Simulation summary

- GaAs, antisite Ga on the As sublattice neighboring H at an interstitial site, overall spin moment 1 μB when the defect charge is 0, 0 μB when it is -1: DD-r2SCAN + one-dimensional multiphonon theory with HSE06 coupling (remark: other routes probably dominate; depends on where the coupling is taken; such values missed their lab check badly, and real capture can be far faster) electron-capture cross section of the 0 charge state at 300 K, direct multiphonon process 6.3e-24 cm²
- third transition state in the aqueous cleavage of the Si-O bond of SiF-O at a corner of the prism Si6O9, on the edge between its two triangles, whose other corners bear H (a cluster model of SiO2) by HF, 3 further explicit waters, etchant at 1 mol/L, associative path; at this point: H transfer: ωB97M-V/SMD//B3LYP-D4 Si(central)–O(leaving) Wiberg index 0.41, IAO-derived charge of the silicon center 1.91 e, net atomic charge of the leaving O from IAO population analysis -0.91 e